First-principles data

- cassiterite (tin(IV) oxide), Mg atom occupying a Sn lattice site, charge -1, 1 unpaired electron, no free-carrier scattering, averaged over directions: HSE06 (partly with r2SCAN force constants) + T-matrix and Boltzmann transport (remark: the same calculation in r2SCAN missed its lab check on dopants that give free carriers; the defect's scattering is probably a little low; leaves out scattering by the defect's spin or reorientation; the change in the bonds probably reaches beyond the atoms calculated) critical defect concentration for a 10% drop in κL at room temperature 2.2e+19 per cm³, critical defect concentration for a 50% drop in κL at room temperature 2.8e+20 per cm³